DFT results

1. cubic Ca2NiWO6 (Fm-3m, cubic): HSE06 hybrid DFT net spin moment 0.20 Bohr magnetons per atom
2. tetragonal MnCo2Pd (P4mm, tetragonal), +2% uniaxial deformation along [110]: DFT (PBE) net spin moment 1.85 Bohr magnetons per atom